TiHf₃NbC₅ (titanium hafnium niobium carbide) in Cm, no. 8
functional: optB88-vdW
N(E) within ~0.4 eV of EF: 0.220 states/eV per atom

Si4C3Ge in Amm2
functional: DFT (PBE)
N(E) within ~0.4 eV of EF: 0.109 states/eV per atom

ordered W₀.₂₅Mo₀.₇₅N in P3̄m1, no. 164, Ru_Mo (site 2 of 2), 1 in every 12 substituted
functional: DFT (PBEsol)
N(E) within ~0.4 eV of EF: 0.426 states/eV per atom

Rh2Sn in Pnma
functional: DFT (r2SCAN)
N(E) within ~0.4 eV of EF: 0.685 states/eV per atom

intermetallic TaNb₂W₄Al in P4/mmm, no. 123, neutral W_Al, 32-atom supercell
functional: DFT (PBE)
N(E) within ~0.4 eV of EF: 0.819 states/eV per atom

intermetallic FePd in R3̄m, no. 166, Ni_Pd, 25% Ni-doped
functional: DFT (PBEsol)
N(E) within ~0.4 eV of EF: 0.948 states/eV per atom
spin polarisation in the vicinity of the Fermi level: -59.75 %
net spin magnetization integrated over the cell: 12.81 Bohr magnetons
maximum site-projected spin moment: 2.776 Bohr magnetons

Sn3Si2Ge5 in R3m, As substituting for Ge (site 2 of 5), 6.67% As
functional: DFT (PBE)
N(E) within ~0.4 eV of EF: 0.132 states/eV per atom

Re₂MoO₉ (rhenium molybdenum oxide) in Cmmm, no. 65
functional: revPBE
remark: doubtful
N(E) within ~0.4 eV of EF: 0.291 states/eV per atom

MoSeTe in Pm, no. 6, Sb_Te (site 3 of 4), 25% Sb-doped
functional: rev-vdW-DF2
N(E) within ~0.4 eV of EF: 0.457 states/eV per atom

intermetallic Zr₂V₃Fe in R3̄m, no. 166, Sc_Zr, 25% Sc-doped
functional: DFT (PBEsol)
N(E) within ~0.4 eV of EF: 1.066 states/eV per atom

intermetallic Fe₃Pt₄Ni₅ in Pmmm, no. 47, Zn_Pt (site 1 of 2), 12.5% Zn-doped
functional: DFT (PBEsol)
N(E) within ~0.4 eV of EF: 0.950 states/eV per atom
spin polarisation in the vicinity of the Fermi level: -54.89 %
net spin magnetization integrated over the cell: 27.1 Bohr magnetons
maximum site-projected spin moment: 3.026 Bohr magnetons

intermetallic HfZrAl in Ima2, no. 46, W_Zr, 25% W-doped
functional: DFT (LDA)
N(E) within ~0.4 eV of EF: 0.774 states/eV per atom